the reaction Al(N(CH3)2)3F* → Al(N(CH3)2)2F* + N(CH3)2* on Al-terminated Al3Ti(110) / optB88-vdW//rev-vdW-DF2 (remark: this method puts whole depositions too far uphill) / surface reaction energy ΔE, each adsorbate in its own cell: -0.78 eV
decomposition of adsorbed COOH to adsorbed CO and adsorbed OH on Co/Si-terminated CoSi2(110) / r2SCAN+rVV10//rev-vdW-DF2 (remark: not checked against measurements) / surface reaction energy ΔE, each adsorbate in its own cell: -1.09 eV
SiHCl(ads) → SiH(ads) + Cl(ads) on TiSi(210) (Si termination, b < c < a setting) / optB88-vdW//rev-vdW-DF2 (remark: not checked against measurements) / surface reaction energy ΔE, each adsorbate in its own cell: -0.03 eV
CO2_ad → CO_ad + O_ad on PtSi (011) (Si-terminated, axes b < a < c) / RPBE//rev-vdW-DF2 (remark: not checked against measurements; the surface itself rearranges) / surface reaction energy ΔE, each adsorbate in its own cell: 0.22 eV
bond scission in C2H5* giving CH3* and CH2* on C49-TiSi2(021) terminated by Si atoms (lattice constants a < c < b) / rev-vdW-DF2 (remark: not checked against measurements) / surface reaction energy ΔE, each adsorbate in its own cell: -0.05 eV
adsorbate reaction HBr* + O* ⟶ OH* + Br* on the (110) surface of molybdenum / optB88-vdW//rev-vdW-DF2 (remark: not checked against measurements) / surface reaction energy ΔE, each adsorbate in its own cell: -1.44 eV
Ru(0001) with 1.0×10¹⁴ Cl/cm² on its terrace, etch step *RuCl + *Cl → RuCl2(g) (the Ru is an adatom, and takes Cl from the terrace), 1.01 nm² surface cell / RPBE//r2SCAN+rVV10 (remark: not checked against measurements; the open-shell product is less sure) / ΔE_r for forming the separated products: 3.94 eV / E_des of the gaseous product: 3.58 eV
Al2SiO5 (amorphous), reaction Al-O + H2O → Al-OH + H-O of one molecule with one Al-O bond, representative scissile bond of 1.8 Å, attacked Al center 4-fold coordinated by O, departing O 3-fold by Al, angled 123° and 127° from that bond / rev-vdW-DF2 on r2SCAN+rVV10 geometries (remark: the same calculation in r2SCAN+rVV10 missed its lab check on reaction energies; a learned potential made the glass; other bonds change too; the search is unsure in glasses with a metal; the attacked bond doesn't fully break) / E(product) − E(empty glass) − E(free molecule): 0.90 eV
amorphous InGaZnO4 with 6.9 OH/nm², reaction O-H* + Ru(tmm)(CO)3 → O-Ru(CO)3(tmm·H)* (Ru(tmm)(CO)3 = tricarbonyl(trimethylenemethane)ruthenium), 1.16 nm² supercell / ωB97M-V//r2SCAN+rVV10 (remark: not checked against measurements; one patch of a glass that a learned potential made; the slab has a lower form) / ΔE_rxn (separated reactants → adsorbed products): -0.77 eV
the reaction CHNHC* → CHNC* + H* on Ir(111) / RPBE//rev-vdW-DF2 (remark: not checked against measurements) / surface reaction energy ΔE, each adsorbate in its own cell: 0.24 eV
the reaction Ta(N(CH3)2)* → Ta* + N(CH3)2* on Al-terminated Al3Ta(110) / RPBE//rev-vdW-DF2 (remark: this method puts whole depositions too far uphill) / surface reaction energy ΔE, each adsorbate in its own cell: 0.72 eV
TiN (100), bare, reaction C5H13O2Si* → C3H7* + C2H6O2Si* at a full inhibitor layer of trimethoxy(propyl)silane (bound by Si(nPr)(OMe)3 → SiC5H13O2* + CH3O*; 1.7 per nm²), 1.78 nm² supercell / RPBE//r2SCAN+rVV10 (remark: r2SCAN+rVV10 missed its lab check on layers' densities and losses; the products may lie far above their lowest places) / reaction energy before product desorption: 1.61 eV
SiOCH model surface of methylated a-SiO2 (2.8 Si-CH3/nm², 1.4 OH/nm²), reaction Si(nBu)(OH)3 → C4H11O3Si* + H* (by O-H scission, opening one of the surface's Si-O bonds; Si(nBu)(OH)3 = butyltrihydroxysilane), 1.45 nm² supercell / ωB97M-V//r2SCAN+rVV10 (remark: not checked against measurements; one patch of a glass that a learned potential made; the slab may have a lower form) / ΔE_rxn (separated reactants → adsorbed products): -1.56 eV
the reaction PF* → F* + P* on Ni-terminated δ-Ni2Si(100) (axes b < a < c) / r2SCAN+rVV10//rev-vdW-DF2 (remark: not checked against measurements; the surface itself rearranges) / surface reaction energy ΔE, each adsorbate in its own cell: -0.53 eV
SiCl2I_ad → SiCl2_ad + I_ad on IrSi (011) (Si-terminated, axes b < a < c) / RPBE//rev-vdW-DF2 (remark: not checked against measurements) / surface reaction energy ΔE, each adsorbate in its own cell: -0.74 eV
SiOCN (amorphous, 11 at% H, model formula Si40O40N18C10H14), reaction Si-N + HF → Si-F + H-N of one molecule with one Si-N bond, for one 1.75 Å Si–N linkage singled out for a low-lying reaction product, its attacked Si joined to 2 O and 2 N and its outgoing N bridging 3 Si at 125° and 126° to the linkage / r2SCAN+rVV10 (remark: this method missed its lab check on reaction energies; the glass is a bond-switching model) / E(product) − E(empty glass) − E(free molecule): -1.75 eV